Calculated properties

DD-r2SCAN predicts that a complex of a Ge-site vacancy and H in an interstitial position in zinc-blende Si₀.₅Ge₀.₅ (ordered alloy, total magnetic moment 1 μB for q = 0 and 0 μB for q = -1) (remark: the same atoms are lower as another defect; the spin is unsure; a lower electronic state was found; from an extrapolated curve; such values missed their lab check) has a Franck–Condon shift d_FC in charge state 0, from the geometry of charge state -1 of 0.29 eV and a S_HR in charge state 0, from the geometry of charge state -1 of 21.
HSE06 (partly with r2SCAN force constants) + T-matrix gives Co in an interstitial position in Si (q = +1, 2 unpaired spins) (remark: not checked against measurements; leaves out scattering by the defect's spin or reorientation) a lowest frequency of resonant phonon scattering, identified from phase shifts, sharp or broad of 5.0 THz.
ωB97M-V/SMD//B3LYP-D4 with no outer waters gives the aqueous conversion of [Ce(C2H4NO2)(H2O)6]²⁺ (dodecahedral, doublet, ligand bound by 1 O on N and 1 carbonyl O, protonated at amide N) to [Ce(C2H4NO2)(H2O)7]²⁺ (capped square antiprismatic, doublet, ligand bound by 1 O on N and 1 carbonyl O, protonated at amide N) (balanced by liquid water; ligand, in any protonation state: acetohydroxamate) (remark: not checked against measurements) a standard Gibbs energy change (ΔG°, 25 °C) of -3.1 kJ/mol.
r2SCAN on r2SCAN+rVV10 geometries predicts that a C atom (in CO; bonded to O, and to 3 Ta of the surface) of the adsorbed product of the step W(CO)5* → W(CO)4* + CO* (earlier: W(CO)6 dissociates at its bond to CO) on bare Ta(110) slab (coverage = 0.81/nm2) (remark: the product may have lower forms) has a Bader atomic charge q(C) in the electronic ground state of -0.37 e, a Bader charge on C in the core-hole state, including the charge of the hole of -0.77 e and an adsorbate Bader electron gain in the core-hole state (overstates charge transfer) of 1.01.
r2SCAN ΔSCF on r2SCAN+rVV10 geometries predicts that a C atom (in C10H9Ni; bonded to H and 2 C, and to Mo of the surface; one of 3 alike) of reacted NiCp2 (split into C10H9Ni (on Mo) and H (on Mo)) on bare Mo(110) slab (coverage = 0.89/nm2) (remark: its lab check passed, but had no case like this; other products may be lower) has a C 1s binding energy (referenced to the Fermi level, calibrated to one measured line) of 283.84 eV.
hybrid DFT (HSE06) gives Ir incorporated on the Al sublattice in corundum (Al₂O₃) (charge -1, spin 1/2, about C1 symmetry, nucleus: O with 4 Al at 1.80 to 2.02 Å, 4.3 Å from the atom with the most spin) a ¹⁷O hyperfine coupling (A_xx + A_yy + A_zz)/3 of -5.71 MHz, a ¹⁷O dipolar hyperfine coupling T (A∥ = a_iso + 2T) of -0.71 MHz, a ∫(ρ↑ − ρ↓) dV over the atom's Voronoi cell of 0.004 electrons, a l = 0 projected spin population in the atom's PAW sphere of 0.001 electrons and an atomic p spin population ρ_p (PAW sphere) of 0.003 electrons.
RPBE on rescaled rev-vdW-DF2 geometries predicts that Cu(111) with subsurface interstitial N (weakest-bound of 5 N_ads per cell (9.9 nm⁻²) taken to its lowest-energy site with depth between 2.15 and 4.3 Å, the rest remaining N_ads) (remark: the same calculation in rev-vdW-DF2 missed its lab check on pure metals; the layer reconstructs the surface, and other reconstructions may be lower; metastable, as a structure with two adatoms bonded lies lower; reference state: metastable, as a structure with two adatoms bonded lies lower) has an E − E(N on surface) of -0.83 eV.
DFT (r2SCAN) predicts that B on Ga's site next to Cd on Ga's site in wurtzite GaN in P63mc (charge -1, C1 symmetry, local vibrational mode: the 5th highest of 7, in a phonon gap) has a mode kinetic energy fraction on the defect B of 0.21, a normalized kinetic energy distribution (KED) weight in the mode for a neighboring N atom 1.57 Å away from the defect's B of 0.20, a normalized kinetic energy distribution (KED) weight in the mode for a neighboring N atom 1.69 Å away from the defect's B of 0.14, a normalized kinetic energy distribution (KED) weight in the mode for a neighboring N atom 1.71 Å away from the defect's B of 0.13, a normalized kinetic energy distribution (KED) weight in the mode for a neighboring N atom 1.65 Å away from the defect's B of 0.10 and a tilt of the defect B atom's oscillation direction away from the c-axis of 70 deg.
HSE06 on r2SCAN geometries predicts that the O atom (of those within 4 Å) whose 1s level changes most at an O vacancy holding one H (charge +1) in amorphous In-Ga-O with In:Ga = 2:1 (remark: such values missed their lab check; a learned potential made the glass; some sites aren't minima in HSE06; some sites include a lasting rearrangement of the glass) has a ¹⁷O NMR quadrupolar coupling magnitude abs(C_Q), averaged over 24 sites of 3.81 MHz, a minimum magnitude of the ¹⁷O quadrupolar coupling constant C_Q over 24 sites of 1.40 MHz, an unsigned ¹⁷O QCC (C_Q), max. over 24 sites of 6.29 MHz, a 1σ spread in the magnitude of C_Q(¹⁷O) across 24 sites of 1.46 MHz, a mean magnitude of the ¹⁷O quadrupolar coupling constant C_Q over the 5 sites coordinated by 2 In and 1 Ga of 5.33 MHz and a mean magnitude of the ¹⁷O quadrupolar coupling constant C_Q over the 3 sites coordinated by 2 In and 2 Ga of 2.77 MHz.
PBEsol on r2SCAN+rVV10 geometries predicts that the short-circuited W(110)/Pca2_1-HfO₂(001)/W(110) heterostructure (8 cation planes thick, bcc W strained to fit the film, abrupt single-domain model, polarization counted from cubic fluorite, with 1/2 O removed and 1/2 N added for each outermost cation at its top interface, polarized away from the top interface) (remark: not checked against measurements) has a Δ(E_CBM − E_F) at the top interface relative to the stoichiometric termination of -0.08 eV.
DD-PBE0 predicts that Cl on O's site in amorphous Ga-Zn oxide (Ga:Zn = 1:1) (at an O site originally bonded to Ga at 1.86 Å, Ga at 1.87 Å, Zn at 1.93 Å) (remark: a learned potential made the glass; not checked against measurements; one site in one model) has a Fermi level, counted upwards from the conduction band minimum, at which the ion takes two electrons and parts into a neutral O vacancy and a distant ion (charge +1) of -0.96 eV.
rev-vdW-DF2 predicts that the sublimation 1/2 In2(C4H7O3)2(Me)4(s) → InC6H13O3(g) (C4H7O3 has SMILES COC(=O)C(C)[O-]) (molecular crystal, space group P21) (remark: this method missed its lab check on differences between like compounds; probably too high, as the crystal has no thermal expansion or disorder) has a molar entropy of sublimation at T = 298 K and p = 1 bar of 232 J/(mol K).
DFT (r2SCAN) predicts that interstitial O near the interface of Al2O3 on cation-terminated In0.5Ga0.5As(001) (0.7 Å into the In0.5Ga0.5As from interface 2, the lower cation-terminated (001) face of In0.5Ga0.5As against Al2O3, bonded to 1 As + 1 In at charge +2, bonded to 1 Al + 1 Ga + 1 In at charge -2) (remark: one site in one model; one charge is only metastable; includes a wider rearrangement of the stack; the defect moves or rebonds away from this site; not converged with the cell's size; its depth differs with its charge; the same calculation in HSE06 missed its lab check) has a 0/-1 trap level above the In₀.₅Ga₀.₅As valence band edge of 0.56 eV.
LAK on r2SCAN geometries gives an O atom (neighbours Ga at 1.82 Å (which has 4 O), In at 2.11 Å (5 O), In at 2.12 Å (6 O); 2.75 Å from the defect) at an O vacancy (charge +2; the missing O was bonded to 1 In and 2 Ga; nearest metals In at 2.2 Å, Ga at 2.4 Å, Ga at 3.2 Å, In at 3.7 Å and Ga at 3.8 Å) in amorphous In-Ga-Zn-O (In:Ga:Zn = 3:2:1) (remark: such values missed their lab check; a learned potential made the glass; the sign means little, as η is near 1) a ¹⁷O quadrupole coupling constant (C_Q) of -3.24 MHz and an asymmetry parameter of the nuclear quadrupole interaction of 0.86.
r2SCAN-D4//ωB97X-D3(BJ) predicts that the reaction of In(OH)Cl₂ with H₂O to form In(OH)₂Cl and HCl in the gas phase has a ΔH_rxn at 298 K of 77.6 kJ/mol.
DFT-PBEsol predicts that the band of the bend of OH bonded to Si (mixed with the Si-O stretch of OH bonded to Si; motion of the slab's own bonds; 5 modes per cell) at the reacting site after the step Zr-O-H* + HfCl4 → Zr-O-HfCl3* + HCl (earlier: ZrCl4 binds at O-H and loses Cl as HCl, then H2O replaces the grafted group's Cl with OH, releasing HCl (three times)) on α-cristobalite SiO₂(101) with a single-silanol density of 4.9 nm⁻² (cell area 1.6 nm²) (remark: not checked against measurements; the product may have lower forms; rough, from few k-points) has a total in-plane IR intensity per cell (both components added) of 690 km/mol.
HISS predicts that Ge dangling bond with two Ge and one O back bonds near the Ge(001)/Al₂O₃ interface (0.3 Å into the Ge from interface 2, the lower (001) face of Ge against Al2O3, total charge 0, reaction: Ge• + HF → Ge-F + H) (remark: one path at one site in one model; not checked against measurements) has a ΔE_rxn (separated reactants → separated products) of 1.64 eV.
collision-limit rate theory on PBE0-D3(BJ)//ωB97X-D3(BJ) predicts that the reaction of TaH(CH₃)₃Cl with H₂ to form TaH₂(CH₃)₃ and HCl in the gas phase (remark: the same calculation in ωB97M-V missed its lab check on rates; no saddle was found, and the real rate may be far lower) has a decadic logarithm of an upper limit on the reaction rate constant in cm³ per molecule per second at 100 °C in the high-pressure limit of -30.5, a decadic logarithm of an upper limit on the reaction rate constant in cm³ per molecule per second at 200 °C in the high-pressure limit of -25.6, a decadic logarithm of an upper limit on the reaction rate constant in cm³ per molecule per second at 300 °C in the high-pressure limit of -22.4 and a decadic logarithm of an upper limit on the reaction rate constant in cm³ per molecule per second at 400 °C in the high-pressure limit of -20.1.
ωB97X-D3(BJ) predicts that the gas-phase ligand-exchange reaction AlH(CH₃)₂ + SiF₄ → AlH(CH₃)F + SiF₃CH₃ has a reacting Al-C bond length in reactant 1 of 1.95 Å, a Mayer bond index for the Al-C bond that reacts in the first reactant of 1.06, an atomic charge of Al in the first reactant from Hirshfeld population analysis of 0.55 e, a length of the silicon–fluorine bond that reacts in the second reactant of 1.57 Å, a BO_Mayer(Si–F) of the reacting bond in reactant 2 of 1.20 and a q(Si) (Hirshfeld, second reactant) of 0.69 e.
DFT (r2SCAN) predicts that B on Al's site next to Sc on Al's site in wurtzite AlN in P63mc (charge +1, Cs symmetry, local vibrational mode: the 2nd highest of 2) has a Δω_harm (¹¹B→¹⁰B at defect B) of 28.0 1/cm.
ωB97M-V/SMD//B3LYP-D4 gives the first transition state in the aqueous cleavage of the Si-Si bond of SiF3-SiH2BH3⁻ (a cluster model of boron-doped silicon) by water (3 further explicit waters, in pure water, associative path; at this point: Si-O forms and 2 H transfers) a WBI of the Si–Si bond to the leaving group of 0.90, a charge of the central Si in Knizia's intrinsic atomic orbital scheme of 1.61 e, a charge of the departing Si atom in the intrinsic atomic orbital basis of 0.22 e and a Wiberg bond index of the forming Si–O bond of 0.51.
hybrid DFT (HSE06) predicts that Zn incorporated on the Hf sublattice in zircon-type HfSiO₄ (-1 charge state, S = 1/2, symmetry close to Cs) (remark: this charge is never the stable one) has a N↑ − N↓ summed over all Hf atoms of -0.01 electrons, a N↑ − N↓ summed over all O atoms of 1.03 electrons, a N↑ − N↓ summed over all Si atoms of -0.01 electrons and a N↑ − N↓ summed over all Zn atoms of 0.00 electrons.
DD-PBE0 predicts that hydrogen interstitial defect in a-Sn-Zn-O, Sn/Zn = 1/2 (number of atoms: 154, sample index: 2, Fermi level: CBM, reference: ½H₂) (remark: a learned potential made the glass; not checked against measurements) has a ΔE_f(q = -1) at the lowest-energy site, with q = -1 limited to the hydride of -0.23 eV and a minimum E_form over sites (q = -1, hydroxyl next to 2 trapped electrons) of -1.00 eV.
DFT (LDA) gives Sn-alloyed polar Pca2₁ HfO₂ with Sn on 6.25% of cation sites ((001) film, 0% biaxial strain, Hf₃₀Sn₂O₆₄ SQS cell, single domain, axis 1 = long axis, axis 3 ∥ P (fluorite reference)) (remark: not checked against measurements) a piezoelectric coefficient e33 of -1.60 C/m2, a piezoelectric coefficient e31 of -1.54 C/m2, a piezoelectric coefficient e32 of -1.42 C/m2, a piezoelectric coefficient e15 of -0.21 C/m2 and a piezoelectric coefficient e24 of 0.64 C/m2.